Task: estimate the a dielectric-dependent hybrid + SOC result for PbZrO$_{3}$/Ba$_{0.5}$Sr$_{0.5}$ZrO$_{3}$ on a (001) PbZrO$_{3}$ substrate (remark: this method failed a lab check: barrier for electrons).
Answer: conduction band lineup (second layer measured from the first layer) 0.873 eV